## P42/nmc tetragonal Hf0.5Zr0.5O2 containing 6.25% silicon on the metal sites, on a (111) polar-phase template at +2% epitaxial strain, in its own energetically favored orientation, one Hf15Zr15Si2O64 quasirandom configuration
r²SCAN+rVV10 results
remark: this method missed its lab check; the tetragonal cell is distorted, and is tetragonal only on average
mean static relative permittivity at constant strain: 28.2
static ε^S33 in the film frame, fourfold axis at ~55° to the film normal: 25.3
minimum principal value of the static relative permittivity tensor at fixed strain: 21.3
intermediate principal value of the clamped static dielectric tensor: 28.1
largest eigenvalue of the static dielectric tensor at fixed strain: 35.0

## wurtzite CoO(0001) with 5.7 bridging OH per nm² (a model of native cobalt oxide), reaction H2 → H* + H*, 1.40 nm² supercell
r²SCAN+rVV10 results
length of the new H-O bond in the product: 0.99 Å
length of the new H-Co bond in the product: 1.62 Å

## the gas-phase dissociative electron attachment e⁻ + GeMe2F2 → GeMeF2⁻ + CH3
PBE0-D3(BJ)//ωB97X-D3(BJ) results
remark: not checked against measurements
thermodynamic threshold energy at 0 K: 1.03 eV

## gas-phase reaction Co(tBu-dad)2 → Co(tBu-dad) + tBu-dad, tBu-dad: 1,4-di-tert-butyl-1,4-diazabutadiene
PBE0-D3(BJ) results
reactant Co-N distance to the leaving group: 1.970 Å
total Wiberg-Mayer bond order to the leaving ligand: 0.78
Bader charge of the leaving ligand in the reactant: -0.60 e
electronic dissociation energy with fragments kept at their geometries in the reactant: 434 kJ/mol